Simulation summary

chalcopyrite CdSiAs₂, substitutional Fe on the Si site (Fe_Si), 25% Fe doping by PBEsol+SOC (remark: doubtful: the moment doesn't fit the electron count, so bands are partly filled on this k-mesh) → net spin moment of the cell 3.091 μB, largest spin moment on one atom 2.675 μB, largest orbital moment on one atom, in size 0.100 μB
HfAgZn(101̄0) in P6̄2m, 13.4-Å-thick slab by BEEF-vdW (remark: doubtful: it includes the strain energy of another functional's geometry) → surface energy 1.42 J/m²
Zr₂ZnIn in P4/mmm by DFT (r2SCAN) → density of states within about 0.2 eV of the Fermi level 0.865 states/eV per atom, mean Fermi velocity 2.833 10⁵ m/s
Rh₃CoNi₃Al₇ in P1, neutral antisite Co on the Ni sublattice (Co_Ni) (next to 8 Al, 2 Co and 4 Rh), pure-element reservoirs, 28-atom supercell by r2SCAN+rVV10 → formation energy 0.10 eV
Mn₃FeNi₁₂ in Cmmm, neutral Mn vacancy (V_Mn) (site 1 of 2), pure-element reservoirs, 32-atom supercell by PET-OMat-S (machine-learned potential) → formation energy 2.18 eV
BiGaSnTe in R3m, neutral Bi vacancy (V_Bi), pure-element reservoirs, 28-atom supercell by vdW-DF-cx (remark: doubtful: it includes the strain energy of another functional's geometry) → formation energy 0.31 eV
AlO in Immm by MACE-MPA-0 (machine-learned potential) → bulk modulus 92 GPa
Fe₃In in P6₃/mmc by MS1 → density of states within about 0.4 eV of the Fermi level 0.583 states/eV per atom, spin polarisation near the Fermi level -28.31 %, largest spin moment on one atom 2.590 μB
Bi₄Sb₂Se₄S₂Te₃ in P1̄ by DFT (r2SCAN) (remark: doubtful: it includes the strain energy of another functional's geometry) → energy of mixing from Bi6Se4S2Te3 and Sb6Se4S2Te3 in the P-1 structure -3.006 meV/atom
Zr₃Se₄Te₂ in C2/m, 2D slab, layer number N = 1 by DFT (r2SCAN) → ionization potential 5.23 eV
ZrGeO₄(110) in I4₁/amd, 4.7-Å-thick slab by DFT (PBEsol) → electron affinity 4.45 eV
ScIn₂GaN₄ in C2/m, substitutional Si on the Ga site (Si_Ga), 1 out of 6 by r2SCAN+D3(BJ) → calculated widest gap near the Fermi level 1.371 eV, calculated gap between filled and empty levels 0.000 eV
MgCu2F8 in I422, Zn substituting for Cu, 1 in 8 by hybrid DFT (HSE06) → lattice constant a 5.231 Å, lattice constant c 9.568 Å, mean distance from the doped site to its 4 nearest neighbours 1.825 Å, change in volume per atom 0.579 %
NbNiSi₂ in P4/nmm, neutral antisite Si on the Nb sublattice (Si_Nb), 32 atoms per supercell by DFT (PBEsol) → density of states within about 0.4 eV of the Fermi level 0.568 states/eV per atom, spin polarisation near the Fermi level -2.67 %, largest spin moment on one atom 0.111 μB
In₂Ga₂Al₃N₇ in Cm, substitutional Ge on the Al site (Ge_Al) (site 3 of 3), 1 out of 6 by r2SCAN+D3(BJ)-ATM → substitution energy 4.08 eV
SiGe(001) in Pnnm, 7.9 Å thick hydrogen-passivated film by hybrid DFT (HSE06) → calculated band gap 1.88 eV [measured: Si0.5Ge0.5 (alloy, amorphous): optical gap = 1.43 eV (film, hydrogenated a-Si,Ge:H, about 50 at.% Ge, magnetron sputtered, Tauc plot)]
VPd(100) in P4/nmm, 9.2-Å-thick slab by PBEsol+SOC → density of states within about 0.2 eV of the Fermi level 1.078 states/eV per atom, largest spin moment on one atom 1.576 μB, largest orbital moment on one atom, in size 0.009 μB
Ni2AuSn2Sb2 in R-3m, (10-11) surface, 11.0 Å film by DFT (r2SCAN) → mean distance to the nearest neighbour 2.620 Å, distance between the film's outermost nuclei 9.810 Å, shortest distance between two atoms 2.530 Å
Co2AgAl in P-6m2, (11-20) surface, 5.3 Å film by r2SCAN+rVV10 → net magnetic moment 0.78 μB per atom
Ta₂NbB₆ in P3̄1m, neutral B vacancy (V_B), pure-element reservoirs, 27-atom supercell by DFT (r2SCAN) → formation energy -0.20 eV
T′-La₂CuO₄, substitutional P on the Cu site (P_Cu), 1 out of 5 by DFT (PBEsol) → density of states within about 0.4 eV of the Fermi level 0.138 states/eV per atom
RuNbO4 in P-421m, (001) surface, 11.5 Å film by r2SCAN+D3(BJ)-ATM → density of states within about 0.2 eV of the Fermi level 0.368 states/eV per atom
HfSn₂Se₆, substitutional Sc on the Hf site (Sc_Hf) in a sheet, 1 out of 4 by SevenNet-l3i5 (machine-learned potential) → substitution energy 0.06 eV
Ca5Mg in P4/mmm, neutral O interstitial, 24-atom cell by r2SCAN+D3(BJ)-ATM → density of states within about 0.4 eV of the Fermi level 0.961 states/eV per atom
VCr₂ in I4/mmm by PET-OMat-S (machine-learned potential) → volume 12.1 Å³ per atom
VCo2Ga3 in P4/mmm by DFT (r2SCAN) → density of states within about 0.2 eV of the Fermi level 0.552 states/eV per atom, shear modulus (Hill average) 87.28 GPa, Young's modulus (Hill average) 226.3 GPa, elastic constant C11 288.0 GPa, elastic constant C12 121.3 GPa, elastic constant C13 155.4 GPa
RhNi4Cu4 in I4/mmm, (001) surface, 3.5 Å film by hybrid DFT (HSE06) → calculated band gap 0.00 eV
Co₂Pd₂Ni(112̄0) in R3m, 6.5-Å-thick slab by DFT (PBEsol) → density of states within about 0.2 eV of the Fermi level 1.303 states/eV per atom, spin polarisation near the Fermi level -67.27 %, largest spin moment on one atom 1.995 μB
Hf₄Co₇Ge₆ in Im3̄m, substitutional As on the Co site (As_Co) (6-fold site), 1 out of 14 by DFT (r2SCAN) (remark: doubtful) → substitution energy 3.38 eV
LaPd₄P₂ in P4₂/mnm, substitutional Te on the P site (Te_P), 1 out of 8 by HSEsol → density of states within about 0.4 eV of the Fermi level 0.425 states/eV per atom
Cd₂OTe in I4̄2d, neutral O vacancy (V_O), 32 atoms per supercell by r2SCAN+D3(BJ) → density of states within about 0.4 eV of the Fermi level 0.040 states/eV per atom
YScO₃ in R3̄, neutral Sc vacancy (V_Sc), pure-element reservoirs, 40-atom supercell by SevenNet-0 (machine-learned potential) → formation energy 13.07 eV